crystal, space group, functional, result
Fe4Zn3, "I4/mmm, #139", r2SCAN, states at the Fermi level per eV per atom of its element (Fe 3d) 0.68; states at the Fermi level per eV per atom of its element (Zn 3d) 0.015
GaIn2Mg4, "Immm, #71", r2SCAN, states at the Fermi level per eV per atom of its element (In 5s) 0.10; states at the Fermi level per eV per atom of its element (In 5p) 0.33; states at the Fermi level per eV per atom of its element (Ga 4s) 0.052; states at the Fermi level per eV per atom of its element (Ga 4p) 0.37
Au2Ba3Ga6La, "P6/mmm, #191", r2SCAN, states at the Fermi level per eV per atom of its element (Ba 5d) 0.54; states at the Fermi level per eV per atom of its element (La 5d) 1.23; states at the Fermi level per eV per atom of its element (La 4f) 0.11; states at the Fermi level per eV per atom of its element (Au 5d) 0.090; states at the Fermi level per eV per atom of its element (Ga 4s) 0.036; states at the Fermi level per eV per atom of its element (Ga 4p) 0.77
Nb14RhTa, "P4/mmm, #123", r2SCAN, states at the Fermi level per eV per atom of its element (Ta 5d) 1.02; states at the Fermi level per eV per atom of its element (Nb 4d) 0.92; states at the Fermi level per eV per atom of its element (Rh 4d) 0.37